Computed values

DFT-HSE06 predicts that neutral antisite Sn on the Si sublattice (next to 1 Ge and 3 Si) in ordered Sn$_{0.6}$Ge$_{0.1}$Si$_{0.3}$ (space group #160) (cell size N$_{atoms}$ = 30) (remark: doubtful) has a density of states within about 0.4 eV of the Fermi level of 0.060 states/eV per atom.
r2SCAN+D3(BJ) predicts that the neutral Te vacancy (site 2 of 2) in ordered SnS$_{1.5}$Te$_{0.5}$ (space group #1) (cell size N$_{atoms}$ = 24) has a density of states within about 0.4 eV of the Fermi level of 0.140 states/eV per atom.
DFT-HSE06 predicts that Au at the Ni position in Al$_6$Cu$_2$AgNi (space group #156) (1 out of 4) has a density of states within about 0.4 eV of the Fermi level of 0.235 states/eV per atom.
DFT-HSE06 predicts that Ga$_8$Ag$_3$Y$_3$ (space group #12) has a density of states within about 0.4 eV of the Fermi level of 0.224 states/eV per atom.
DFT (LDA) predicts that Zn$_9$Hf$_2$Sc (space group #12) has a density of states within about 0.4 eV of the Fermi level of 0.636 states/eV per atom.
DFT-PBEsol predicts that F substituting for B in AlB2-type MgB2 (space group P6/mmm) (1 in 48) has a density of states within about 0.4 eV of the Fermi level of 0.186 states/eV per atom.
DFT-PBEsol gives O substituting for N (next to 3 Hf and 3 Mo) in HfZrMoN3 (space group P63mc) (1 in 24) a density of states within about 0.4 eV of the Fermi level of 0.457 states/eV per atom.
DFT-PBEsol predicts that P at the O position (next to 1 Hf and 2 Nb) in VNb$_2$HfO$_8$ (space group #65) (1 out of 16) has a density of states within about 0.4 eV of the Fermi level of 0.406 states/eV per atom, a spin polarisation near the Fermi level of 67.74 %, a net spin moment of the cell of 4.565 μB and a largest spin moment on one atom of 1.468 μB.
N12 gives the neutral Pd vacancy in AlPd$_6$Ba$_2$B (space group #12) (cell size N$_{atoms}$ = 30) a density of states within about 0.4 eV of the Fermi level of 0.432 states/eV per atom.
r2SCAN-L predicts that neutral antisite Nb on the Hf sublattice in NbHf$_4$N$_4$ (space group #87) (cell size N$_{atoms}$ = 36) has a density of states within about 0.4 eV of the Fermi level of 0.325 states/eV per atom.
r2SCAN-L predicts that Ag$_2$RhF$_8$ (space group #12) has a density of states within about 0.4 eV of the Fermi level of 0.588 states/eV per atom, a spin polarisation near the Fermi level of -38.93 % and a largest spin moment on one atom of 0.897 μB.
rSCAN gives Mn2IrO4 (space group Cmmm) a density of states within about 0.4 eV of the Fermi level of 0.337 states/eV per atom, a spin polarisation near the Fermi level of 73.49 % and a largest spin moment on one atom of 4.257 μB.
r2SCAN+SOC predicts that B substituting for C in Hf2ZrC2 (space group R-3m) (1 in 14) has a density of states within about 0.4 eV of the Fermi level of 0.466 states/eV per atom.
DFT-PBEsol gives Mo at the Ta position in AlTa$_4$Si (space group #97) (1 out of 16) a density of states within about 0.4 eV of the Fermi level of 0.637 states/eV per atom.
DFT-PBEsol gives neutral N at an interstitial site in Sn$_5$InNi$_3$ (space group #191) (cell size N$_{atoms}$ = 27) (remark: doubtful: it relaxed to a cell whose proportions differ from the given one's by over 8%) a density of states within about 0.4 eV of the Fermi level of 0.531 states/eV per atom.
DFT-r2SCAN gives ZnIrLa (space group #74) a density of states within about 0.4 eV of the Fermi level of 0.623 states/eV per atom.